Task: estimate the optB88-vdW//r²SCAN+rVV10 result for MoO2Cl2 adsorbed on a full inhibitor layer of aniline (bound by aniline + OH* → C6H6N* + H2O; 4.2 per nm²) on amorphous HfO2 surface with an OH density of 6.7 nm⁻² (1.19 nm² cell) (remark: not checked against measurements; one patch of a glass that a learned potential made).
Answer: molecular E_ads, negative for exothermic adsorption -0.58 eV

Q: What does PBEsol ΔSCF on r²SCAN+rVV10 geometries give for a Cl atom (in Cl3W; bonded to W, and to 2 W of the surface) of reacted WCl5 (split into Cl3W (on W) and 2 × Cl (on W)) on bare W(110) (coverage 0.88 per nm²) (remark: not checked against measurements; other products may be lower)?
A: The Cl 2p3/2 core-level shift (CLS) from Cl bound to H in gas-phase HCl after conversion to the vacuum scale by adding the adsorbate-free surface's work function is -2.89 eV.

Task: estimate the RPBE ΔSCF on r²SCAN+rVV10 geometries result for an O atom (in OH; bonded to H, and to Si of the surface) of reacted acetic acid (split into C2H3O (on Co and Si) and OH (on Si)) on bare CoSi2(111), ending in a Si-Co-Si trilayer (coverage 0.91 per nm²) (remark: not checked against measurements; other products may be lower).
Answer: binding-energy shift ΔEb of the O 1s photoemission peak after adding the work function of the surface without adsorbates, taking O attached to H and C in gas-phase AcOH as zero -3.75 eV

Q: What does rev-vdW-DF2//r²SCAN+rVV10 give for the reaction MoO2Cl2 → MoOCl2* + O* at a full inhibitor layer of acetic acid (bound by AcOH → C2H3O2* + ½ H2; 7.6 per nm²), less one molecule per cell, on clean Ru(0001) surface (1.57 nm² cell) (remark: not checked against measurements; an unconfirmed saddle; the adsorbed precursor is ionized, so this holds only at about one per cell)?
A: The barrier height measured from the adsorbed state is 0.80 eV.

Q: What does PBE0-D3(BJ)//ωB97X-D3(BJ) give for e + YOF → F + YO+ + 2e (dissociative ionization, gas phase) (remark: not checked against measurements)?
A: The thermochemical threshold at 0 K is 11.91 eV.

Task: estimate the r2SCAN result for P on Si's site next to a vacancy of O in alpha-quartz SiO2 (P3221) (charge +1).
Answer: net Bader charge of one silicon atom located 3.2 Å from the centre of the defect 3.23 e, average Bader charge of 3 O atoms 3.4 Å from the defect center -1.61 e, net Bader charge of one silicon atom located 3.5 Å from the centre of the defect 3.23 e, net Bader charge of one silicon atom located 3.6 Å from the centre of the defect 3.23 e, net Bader charge of one oxygen atom located 3.8 Å from the centre of the defect -1.62 e and net Bader charge of one silicon atom located 4.0 Å from the centre of the defect 3.24 e

Task: estimate the r²SCAN molecular dynamics result for the recoil ejection of SiF3 from the surface of Si(111), with one H on each top Si atom, then modified (added HF: 5.2 per nm²) (kick along the outward normal to the group SiF3 as a whole, which has 1 Si-Si bond to the surface and whose Si lies 1.13 Å below the highest atom, 1.15 nm² cell at 0 K) (remark: not checked against measurements).
Answer: estimated outward translational kinetic energy of emitted SiF3(SiH2) far from the surface, given a recoil of 6.271 eV 0.18 eV

Q: What does transition-state theory on r²SCAN-D4//PBE0-D3(BJ) give for the gas-phase reaction Ta(NEt)(OiPr)3 → Ta(NEt)(OH)(OiPr)2 + propene (remark: not checked against measurements)?
A: The log10 of the HPL rate constant k∞ in s⁻¹ at 200 °C is -11.9, the log10 of the HPL rate constant k∞ in s⁻¹ at 300 °C is -7.4 and the log10 of the HPL rate constant k∞ in s⁻¹ at 400 °C is -4.2.